DFT results

According to r2SCAN ΔSCF on r2SCAN+rVV10 geometries, an N atom (bonded to 2 C and Zr; accepting an H bond from O; one of 2 alike) of intact adsorbed ZrCp(NMe2)3 on OH-terminated m-HfO2(-111) (terminal OH: 2.3 nm⁻², bridging OH: 2.3 nm⁻²) (θ = 0.76 nm⁻²) (remark: not checked against measurements) has a N 1s core-level binding-energy shift relative to N bonded to 2 C and Zr in gaseous ZrCp(NMe2)3, averaged over 3 such atoms of 0.32 eV, an initial-state part of the N 1s shift (relative to N bonded to 2 C and Zr in gaseous ZrCp(NMe2)3, a mean over 3 such atoms) of 1.31 eV and a final-state (screening) part of the N 1s shift (relative to N bonded to 2 C and Zr in gaseous ZrCp(NMe2)3, a mean over 3 such atoms) of -0.99 eV.